First-principles data

Task: estimate the DFT-PBEsol result for RbCeS2 (R-3m) (+2.25% shear strain between [11-20] and [0001]).
Answer: calculated bandgap 0.00 eV

Q: What does DFT-PBEsol give for SiN2 (Pa-3) (+1.2% biaxial strain in the (001) plane)?
A: The calculated bandgap is 4.95 eV.